{"compound": "amorphous mixed oxide of indium, gallium and zinc in the atomic proportions 2:1:2", "system": "In atom (bonded to 6 O; 2.64 Å from the defect) at interstitial H (charge +1; as a hydroxyl; nearest metals Zn at 2.4 Å, Zn at 2.4 Å, In at 2.5 Å, In at 2.6 Å and Ga at 2.7 Å)", "method": "LAK on r2SCAN geometries", "remark": "such values missed their lab check, which had only other elements; a learned potential made the glass", "¹¹⁵In NQCC (C_Q) [MHz]": -71}
{"compound": "alpha-quartz germania", "space_group": "P3₁21, No. 152", "system": "P incorporated on the Ge sublattice complexed with Y incorporated on the Ge sublattice (P(Ge)–Y(Ge)), charge 0, C1 symmetry, atom: the defect's P, with 4 O as neighbours", "method": "r²SCAN", "on-site force constant along the stiffest axis (all other atoms fixed) [eV/Å²]": 77.7, "on-site force constant along the intermediate principal axis (all other atoms fixed) [eV/Å²]": 57.4, "on-site IFC (softest axis, other atoms fixed) [eV/Å²]": 54.8}
{"compound": "reaction Ni(acac)2(g) + 1/2 Si2H6(g) → NiSi(s) + 2 Hacac(g) + 1/2 H2(g)", "system": "Hacac: acetylacetone (enol), acac: acetylacetonate", "method": "RPBE//rev-vdW-DF2", "remark": "this method missed its lab check, putting depositions too far uphill", "reaction energy from total electronic energies [eV]": -1.62, "free energy of reaction, ΔGr, at 200 °C and a partial pressure of 1 bar for each gas [eV]": -2.28, "free energy of reaction, ΔGr, at 300 °C and a partial pressure of 1 bar for each gas [eV]": -2.42, "free energy of reaction, ΔGr, at 400 °C and a partial pressure of 1 bar for each gas [eV]": -2.56}
{"compound": "solid Fe(C11H16BO2)(C5H5) (C11H16BO2 has SMILES CC1(C)OB([c-]2cccc2)OC1(C)C)", "system": "molecular crystal, space group P21/c, 4 formula units per primitive cell", "method": "rev-vdW-DF2", "volumetric mass density [g/cm³]": 1.443, "cell edge length parallel to the unique axis [Å]": 7.474}
{"compound": "bare (111)-oriented iridium surface", "system": "surface Ir atom (bonded to 9 Ir, and to C of the adsorbate; 0.1 Å above the adsorbate-free surface's top heavy atom; one of 2 alike) beside intact adsorbed CH2, coverage 0.98 per nm²", "method": "RPBE ΔSCF on r2SCAN+rVV10 geometries", "remark": "at best metastable, as a reacted form is lower", "Ir 4f7/2 BE (vs. EF, one-point calibration to experiment) [eV]": 60.52, "Ir 4f7/2 core-level shift with respect to the substrate line [eV]": -0.29}
{"compound": "BN", "space_group": "F-43m", "system": "Fe on B's site, charge -1, spin 2, about D2d symmetry, nucleus: B with 4 N at 1.56 to 1.57 Å, 3.61 Å from the atom with the most spin, mean of 6 alike", "method": "PBEsol on HSE06 geometries", "remark": "not a gapped ground state in this method", "isotropic component of the boron-11 hyperfine interaction [MHz]": -0.06, "A_dip(¹¹B) (A∥ = A_iso + 2A_dip) [MHz]": 0.51, "CQ(¹¹B) [MHz]": -0.17, "∫(ρ↑ − ρ↓) dV over the atom's Voronoi cell [electrons]": 0.001}
{"compound": "low-cristobalite SiO₂(101) (single-silanol coverage: 4.9 nm⁻²)", "system": "loss peak (mostly the O-H stretch of OH bonded to Y) in the infrared difference spectrum (after less before, reacting groups only, field normal to the surface, 20 cm-1 line width) of the step Y-O-H* + HfCl4 → Y-O-HfCl3* + HCl (earlier: YCp3 binds at O-H and loses Cp as CpH, then H2O replaces the grafted group's Cp with OH, releasing CpH (twice)), 1.6 nm² cell", "method": "r2SCAN+rVV10", "remark": "such values missed their lab check in r2SCAN+rVV10; one OH had gained or lost an atom beforehand, which the equation doesn't show; noisy force constants; the product may have lower forms", "harmonic frequency ω [1/cm]": 3922}
{"compound": "trimethylgallium adsorbed on clean InAs(110)", "system": "coverage 0.64 per nm², intact", "method": "RPBE-D3//r2SCAN+rVV10", "remark": "the same calculation in r2SCAN+rVV10 missed its lab check", "E_slab+ads − E_slab − E_ads,free [eV]": -0.78}
{"compound": "gallium(III) nitride", "system": "Cd incorporated on the Ga sublattice complexed with the F interstitial (Cd(Ga)–Fᵢ), charge -1, C1 but nearly Cs symmetry, local vibrational mode: the 2nd highest of 8, mostly of atoms other than the defect's F", "method": "r²SCAN", "ν_harm(¹⁵N) − ν_harm(¹⁴N) for substitution of one N at a distance of 2.33 Å from the defect F [1/cm]": -19.2}
{"compound": "substitutional F at the O site in a-InGaZnO with In:Ga:Zn = 3:2:1", "system": "at an O site originally bonded to In at 2.08 Å, In at 2.13 Å, In at 2.27 Å", "method": "HISS", "remark": "a learned potential made the glass; not checked against measurements; one site in one model", "Fermi level, counted upwards from the conduction band minimum, at which the ion takes two electrons and parts into a neutral O vacancy and a distant ion (charge +1) [eV]": 0.35}
{"compound": "amorphous mixed oxide of indium, gallium and zinc in the atomic proportions 3:1:1", "system": "O atom (bonded to 4 In; 2.84 Å from the defect) at interstitial H (charge -1; as H on metal; nearest metals In at 1.8 Å, In at 2.2 Å, In at 2.8 Å, Ga at 3.6 Å and In at 3.6 Å)", "method": "r²SCAN", "remark": "not checked against measurements; a learned potential made the glass; the structure isn't a minimum in HSE06; usually not the lowest form at this charge; includes a lasting rearrangement of the glass; without the cell's charged background, about 0.2 eV higher per unit of positive charge; with the core hole its sign may differ", "O 1s binding energy shift in the initial-state approximation, relative to the O mean in the pristine film [eV]": 0.34, "ΔEB(O 1s, initial state) with respect to the same site in the defect-free cell [eV]": 0.22}
{"compound": "sapphire (aluminum oxide)", "system": "Si interstitial (Siᵢ), charge +2", "method": "HSE06 (partly with r2SCAN force constants) + T-matrix", "remark": "not checked against measurements; the defect's scattering is probably a little low; a charged defect's resonance can depend on the cell's size", "frequency of the lowest phonon-scattering resonance, sharp or broad, determined from scattering phase shifts [THz]": 4.8}
{"compound": "zircon (ZrSiO₄)", "system": "F incorporated on the O sublattice complexed with an O vacancy (F(O)–V(O)), in its lowest form at each charge", "method": "HSE06", "remark": "not checked against measurements", "lowest of the three principal elastic dipole components, charge +1, Fermi level pinned to the VBM (positive = lattice dilation) [eV]": -8.0, "intermediate principal value of the force dipole tensor (elastic dipole, positive for dilation of the crystal) in the +1 charge state, EF at the valence band top [eV]": -3.6, "largest principal value of the elastic dipole tensor in charge state +1 with the Fermi level at the VBM (positive for lattice expansion) [eV]": 0.0}
{"compound": "HF₂⁻(aq) cleaving the Ge-Ge bond of Ge(OH)-Ge at a corner of a ten-atom germanium cluster capped with H modelling a (111) surface", "system": "3 further explicit waters, etchant at 1 mol/L, associative path", "method": "ωB97M-V/SMD//B3LYP-D4", "remark": "this method missed its lab check", "electronic energy of the pre-reaction complex with respect to the separated reactants [kJ mol⁻¹]": -37.9, "E_elec rel. to isolated reactants (TS1, Ge-F formation/H transfer) [kJ mol⁻¹]": 30.5, "relative electronic energy of the first intermediate (adduct, separated reactants = 0) [kJ mol⁻¹]": 29.7, "E_elec rel. to isolated reactants (2nd intermediate, bond broken, new group on centre) [kJ mol⁻¹]": 46.4, "ΔE‡ of TS3 for 2 H transfers, measured from the separated reactants [kJ mol⁻¹]": 68.5, "relative electronic energy of intermediate 3 (bond cleaved, new group bound to the central atom) vs. separated reactants [kJ mol⁻¹]": 66.3}
{"compound": "amorphous In-Ga mixed oxide with a molar In-to-Ga ratio of 1:1", "system": "O atom (bonded to 1 In and 2 Ga; 2.36 Å from the defect) at an O vacancy (charge +2; the missing O was bonded to 1 In and 2 Ga; nearest metals Ga at 1.9 Å, Ga at 2.1 Å, In at 2.4 Å, In at 3.4 Å and In at 3.6 Å)", "method": "LAK on r2SCAN geometries", "remark": "such values missed their lab check; a learned potential made the glass", "¹⁷O quadrupolar coupling constant C_Q [MHz]": 5.66}
{"compound": "anatase TiO2", "space_group": "I41/amd", "system": "N on O's site, net spin 1 μB at charge 0 and 0 μB at charge -1", "method": "DD-r2SCAN + one-dimensional multiphonon theory with HSE06 coupling", "remark": "one charge is never the lowest (negative U); other routes probably dominate; depends on where the coupling is taken; such values missed their lab check badly, and real capture can be far faster", "direct MPE electron capture cross section at 300 K (initial charge 0) [cm²]": 1.7e-19}
{"compound": "thulium-doped ZrO₂ in the polar Pca2_1 phase, Tm on 6.25% of cation sites with compensating V_O on 1.56% of O sites", "system": "stress-free, one quasi-random Zr30Tm2O63 cell, uniform polarization reversal through the tetragonal structure", "method": "HSE06 on r2SCAN+rVV10 geometries", "remark": "not checked against measurements", "polarization switching barrier [meV per formula unit]": 30.3}
{"compound": "clean Ru(0001) + 4.0 O/nm²", "system": "recoil ejection of Ru from the surface, kick along the outward normal to the Ru atom, which has 9 Ru-Ru and 1 Ru-O bonds to the surface and lies 1.13 Å below the highest atom, 0.76 nm² cell at 0 K, one trajectory after a recoil of 9.804 eV", "method": "r2SCAN molecular dynamics", "potential energy change at 13.74 fs [eV]": 1.38, "potential energy change at 25.51 fs [eV]": 2.28, "potential energy change at 40.89 fs [eV]": 3.79, "potential energy change at 58.16 fs [eV]": 5.27, "potential energy change at 76.16 fs [eV]": 6.47, "potential energy change at 97.16 fs [eV]": 7.34}
{"compound": "the aqueous cleavage of the Si-C bond of Si(OH)2F-CH3 (a cluster model of a low-k organosilicate) by HF with H3O⁺", "system": "3 further explicit waters, etchant at 1 mol/L, its parts already together, associative path", "method": "ωB97M-V/SMD//B3LYP-D4", "remark": "this method missed its lab check", "maximum Gibbs energy rise from the reactants or any minimum to a later transition state at 25 °C [kJ mol⁻¹]": 150.1, "log10 of the Eyring rate constant per bond (s⁻¹) at 25 °C and 1 M preassociated etchant": -13.5}
{"compound": "cubic rhodium metal", "space_group": "Fm-3m, No. 225", "system": "Be solute", "method": "PBEsol on r2SCAN geometries", "remark": "the same calculation in r2SCAN missed its lab check on differences between solutes", "equilibrium activation energy for diffusion by the vacancy mechanism, relative to its most stable site [eV]": 3.51}
{"compound": "added Mg atom in a-Nb₂O₅", "system": "charge +2, mean over cells' lowest sites", "method": "r²SCAN", "remark": "this method missed its lab check; a learned potential made the glass", "minimum interatomic distance to Mg [Å]": 2.05}
{"compound": "amorphous mixed oxide of indium, gallium and zinc in the atomic proportions 1:1:2", "system": "Zn atom (with a share of the trapped electrons; neighbours O at 1.96, 1.96 and 2.19 Å; nearest metal Ga at 2.51 Å; 1.58 Å from the defect) at an O vacancy holding one H (charge -1; as H on metal; the missing O was bonded to 1 Ga and 2 Zn; nearest metals Zn at 1.6 Å, Ga at 1.7 Å, Zn at 2.1 Å, Zn at 3.2 Å and Ga at 3.3 Å)", "method": "HSE06 ΔSCF on r2SCAN geometries", "remark": "not checked against measurements; a learned potential made the glass; it may ionize in a larger cell; metals trap two of the electrons, and in HSE06 such forms are almost never as stable as charge +1; without the cell's charged background, about 0.2 eV higher per unit of positive charge", "ΔEB(Zn 2p) with respect to the pristine-film Zn average [eV]": -0.49}
{"compound": "CoCp2 adsorbed on bare monoclinic HfO2(001)", "system": "coverage 0.95 per nm², intact", "method": "ωB97M-V//r2SCAN+rVV10", "remark": "not checked against measurements; partly dissociated, with a bond stretched by over 18%; the surface is metastable, as it has a lower form; a bond of the surface opens", "E_slab+ads − E_slab − E_ads,free [eV]": -1.09}
{"compound": "hydroxylated monoclinic ZrO2(-111), with 2.3 terminal OH, 2.3 bridging OH and 2.3 H2O per nm²", "system": "reaction O-H* + MoO2Cl2 → O-MoO2Cl* + HCl (first ligand exchange), 1.33 nm² cell", "method": "r2SCAN+rVV10", "energy of the slab's highest occupied state with respect to vacuum prior to reaction [eV]": -6.65, "lowest unoccupied eigenvalue of the slab prior to the step (E_vac = 0) [eV]": -2.17}